Na2SiO2(OH)2·4H2O (P-1): calculated and measured properties

### Density
| source | value | notes |
|---|---|---|
| expt. | 1.749 g/cm³ | - |
| expt. | 1.75 g/cm³ | triclinic |
| expt. | 1.8 g/cm³ | - |
| r²SCAN+rVV10 | 1.82 g/cm³ | calculated |

### Formation energy
| source | value | notes |
|---|---|---|
| expt. | -720 kcal/mol for Na2SiO3(H2O)5, or -1.487 eV/atom | formation enthalpy, 298 K |
| r²SCAN+rVV10 | -1.513 eV/atom | calculated |